DFT results

crystal & symmetry & functional & energy of formation [eV per atom] \\
\hline
triclinic GeKLi3O4 & P-1 & r²SCAN & -2.10 \\